transition state of the gas-phase oxidative addition NbCp(CO)3 + H2O → NbHCp(OH)(CO)3, reaction path with spin multiplicity 1 by ωB97X-D3(BJ) → r(O–H) for the bond being broken 1.46 angstrom, O-H Mayer bond order (breaking bond) 0.27, Nb-O distance (forming bond) 2.21 angstrom, Nb–O Mayer bond order (forming bond) 0.64, Nb-H distance (forming bond) 1.83 angstrom, Nb–H Mayer bond order (forming bond) 0.53